First-principles data

Within DFT-LDA, 4-layer MoS2 with AbA BcB AbA BcB stacking (site order: bottom to top, uppercase = anion) (remark: not checked against measurements) is found to have a distance between neighboring atomic planes at the interface of layers 1 and 2 from the bottom of 2.891 Å, a distance between neighboring atomic planes at the interface of layers 2 and 3 from the bottom of 2.898 Å and a distance between neighboring atomic planes at the interface of layers 3 and 4 from the bottom of 2.893 Å.
Within rev-vdW-DF2, a 5-layer stack of WSe2 in AbA BcB CaC AbA CaC stacking (site order: bottom to top, uppercase = anion) (remark: not checked against measurements) is found to have a distance between neighboring atomic planes at the interface of layers 1 and 2 from the bottom of 3.184 Å, a distance between neighboring atomic planes at the interface of layers 2 and 3 from the bottom of 3.184 Å, a distance between neighboring atomic planes at the interface of layers 3 and 4 from the bottom of 3.184 Å and a distance between neighboring atomic planes at the interface of layers 4 and 5 from the bottom of 3.184 Å.